When the reaction CHCHCCHO* + O* → CHCHCCO* + OH* on the Ir(111) surface is calculated with optB88-vdW//rev-vdW-DF2 (remark: the same calculation in rev-vdW-DF2 missed its lab check), the activation barrier from the separately adsorbed reactants is 1.97 eV. We ran rev-vdW-DF2 on the reaction Ru(cymene)(chd)* + O* → Ru(chd)* + cyclo[C(CH(CH3)2)CH(O)CHC(CH3)CHCH]* on Ru(0001) (chd: 1,3-cyclohexadiene, cymene: p-cymene) (remark: this method missed its lab check; only an estimate, as no saddle converged) and found that its activation barrier from the separately adsorbed reactants is 1.58 eV. We ran RPBE//rev-vdW-DF2 on the reaction CH3* + O* → CH2* + OH* on the Cu(111) surface and found that its activation barrier from the separately adsorbed reactants is 1.17 eV. When the reaction MoCp2Cl2* + Si* → MoCp2Cl* + SiCl* on Mo(110) is calculated with optB88-vdW//rev-vdW-DF2 (remark: the same calculation in rev-vdW-DF2 missed its lab check; the barrier may be too low, as DFT didn't follow the whole path; the barrier may be far too high, as the path may not begin at the reactant's lowest pose), the activation barrier from the separately adsorbed reactants is 1.28 eV. We ran optB88-vdW//rev-vdW-DF2 on the reaction TaCl2* + H* → TaCl* + HCl* on Al-terminated Al3Ta(110) (remark: the same calculation in rev-vdW-DF2 missed its lab check; only an estimate, as no saddle converged) and found that its activation barrier from the separately adsorbed reactants is 2.00 eV. When the reaction MoF* + H* → Mo* + HF* on Si-terminated hexagonal MoSi2(10-11) is calculated with RPBE//rev-vdW-DF2 (remark: the saddle is only one stage's, and another may be higher; DFT didn't follow the whole path), the activation barrier from the separately adsorbed reactants is 1.98 eV. When the surface reaction Al(CH3)(ads) + H(ads) → Al(ads) + CH4(ads) on Rh(211) is calculated with r2SCAN+rVV10//rev-vdW-DF2 (remark: the same calculation in rev-vdW-DF2 missed its lab check; the slab's lower magnetic state isn't used), the activation barrier from the separately adsorbed reactants is 1.24 eV. We ran rev-vdW-DF2 on the reaction Ti(NH2)Br* + H* → Ti(NH2)* + HBr* on N/Ti-terminated TiN(100) (remark: this method missed its lab check; freeing the products takes more than this barrier; a lower minimum lies just before the saddle; a reactant or product has no intact minimum) and found that its activation barrier from the separately adsorbed reactants is 2.78 eV. We ran optB88-vdW//rev-vdW-DF2 on the WOF4* + Si* -> WOF3* + SiF* step on the Si-terminated tetragonal WSi2(112) slab (remark: the same calculation in rev-vdW-DF2 missed its lab check) and found that its activation barrier from the separately adsorbed reactants is 0.36 eV. We ran r2SCAN+rVV10//rev-vdW-DF2 on the reaction of adsorbed WO2Cl2 with adsorbed SiH3 to form adsorbed WO2Cl and SiH3Cl on W(110) (remark: the same calculation in rev-vdW-DF2 missed its lab check; a pose with a barely broken bond is lower) and found that its activation barrier from the separately adsorbed reactants is 1.21 eV. We ran r2SCAN+rVV10//rev-vdW-DF2 on Al(CH3CH(CH2)CH3)2(ad) + NiCl2(ad) → Al(CH3CH(CH2)CH3)2Cl(ad) + NiCl(ad) on NiAl(110) (Al/Ni-terminated) (remark: the same calculation in rev-vdW-DF2 missed its lab check; the saddle has no imaginary mode on a rigid slab) and found that its activation barrier from the separately adsorbed reactants is 0.38 eV. When the reaction CoCp2* + H* → Co(Cp)* + CpH* on Al/Co-terminated CoAl(110) is calculated with r2SCAN+rVV10//rev-vdW-DF2 (remark: the same calculation in rev-vdW-DF2 missed its lab check; the program warned about an electronic state; the energy of spin polarization is rev-vdW-DF2's; may be too high, as its change with spin is borrowed; the path may rise further; a lower path, on which other bonds change too, may exist; only an estimate, as no saddle converged; the slab's lower magnetic state isn't used), the activation barrier from the separately adsorbed reactants is 1.75 eV. When the reaction CH3N(CH)CHCN(CH3)CH3* + O* → CH3N(CH)CHCN(CH2)CH3* + OH* on Co(0001) is calculated with rev-vdW-DF2 (remark: this method missed its lab check), the activation barrier from the separately adsorbed reactants is 1.30 eV. When Ta(CH3)(NH2)Cl2(a) + H(a) → Ta(NH2)Cl2(a) + CH4(a) on an ε-TaN(10-11) slab terminated by N atoms is calculated with r2SCAN+rVV10//rev-vdW-DF2 (remark: the same calculation in rev-vdW-DF2 missed its lab check; a lower path, on which other bonds change too, may exist; a much lower path may exist), the activation barrier from the separately adsorbed reactants is 1.86 eV. We ran optB88-vdW//rev-vdW-DF2 on the reaction NiCl2* + SiI3* → NiCl* + SiClI3* on the Ni/Si-terminated NiSi(111) surface (remark: the same calculation in rev-vdW-DF2 missed its lab check; further bonds break past the saddle; the top lies below the separated reactants or products) and found that its activation barrier from the separately adsorbed reactants is 0.29 eV. When the reaction Ti(Cp)* + H* → Ti* + CpH* on Al-terminated γ-TiAl(110) is calculated with r2SCAN+rVV10//rev-vdW-DF2 (remark: the same calculation in rev-vdW-DF2 missed its lab check; the energy of spin polarization is rev-vdW-DF2's; only an estimate, as no saddle converged; the slab's lower magnetic state isn't used), the activation barrier from the separately adsorbed reactants is 3.21 eV.